DFT results

## shorted metal-ferroelectric-metal structure of Pca2_1 Hf<sub>0.5</sub>Zr<sub>0.5</sub>O<sub>2</sub>(001) with W(110) as top and bottom electrodes, 8 cation planes thick, ordered alloy, bcc W strained to fit the film, abrupt single-domain model, polarization counted from cubic fluorite, with Y in place of all the outermost cations and 1/2 O removed for each outermost cation at its top interface
spin-polarized r2SCAN+rVV10 on geometries relaxed without spin results
remark: not checked against measurements
areal energy difference ΔE/A (polarised up minus polarised down): -0.34 J m⁻²

## ferroelectric o-phase (Pca21) Hf<sub>0.5</sub>Zr<sub>0.5</sub>O<sub>2</sub> (001) layer between two grounded Ti-terminated TiN (111) contacts, 8 cation planes thick, ordered alloy, rock-salt TiN strained to fit the film, abrupt single-domain model, polarization counted from cubic fluorite, with 1/2 F added for each outermost cation at its top interface
PBEsol with a finer k-mesh on r2SCAN+rVV10 geometries results
remark: not checked against measurements
areal energy difference ΔE/A (polarised up minus polarised down): -0.12 J m⁻²

## tetragonal P4mm PbTiO<sub>3</sub>(001) ferroelectric capacitor with Pt(001) electrodes under short-circuit boundary conditions, 17 cation planes thick, ending in PbO, fcc Pt strained to fit the film, abrupt single-domain model, with La in place of all the outermost cations at its top interface
PBEsol with a finer k-mesh on r2SCAN+rVV10 geometries results
remark: not checked against measurements
areal energy difference ΔE/A (polarised up minus polarised down): 0.69 J m⁻²

## tetragonal (P4mm) BaTiO<sub>3</sub>(001) sandwiched between SrO-terminated SrRuO<sub>3</sub>(001) electrodes under short-circuit conditions, 17 cation planes thick, ending in TiO2, cubic perovskite SrRuO3 strained to fit the film, abrupt single-domain model, with Hf in place of all the outermost cations at its top interface
spin-polarized r2SCAN+rVV10 on geometries relaxed without spin results
remark: not checked against measurements
areal energy difference ΔE/A (polarised up minus polarised down): 0.04 J m⁻²

## a shorted capacitor of wurtzite Al0.67Sc0.33N (0001) between Pt(111) electrodes, 8 cation planes thick, ordered alloy with zigzag chains of the rarer cation, fcc Pt strained to fit the film, abrupt single-domain model, with 1/3 H added for each outermost cation at its top interface
PBEsol with a finer k-mesh on r2SCAN+rVV10 geometries results
remark: not checked against measurements
areal energy difference ΔE/A (polarised up minus polarised down): 0.19 J m⁻²

## tetragonal (P4mm) PbTiO<sub>3</sub>(001) sandwiched between SrO-terminated SrRuO<sub>3</sub>(001) electrodes under short-circuit conditions, 17 cation planes thick, ending in TiO2, cubic perovskite SrRuO3 strained to fit the film, abrupt single-domain model, with Hf in place of all the outermost cations at its top interface
RPBE on r2SCAN+rVV10 geometries results
remark: not checked against measurements
areal energy difference ΔE/A (polarised up minus polarised down): 0.38 J m⁻²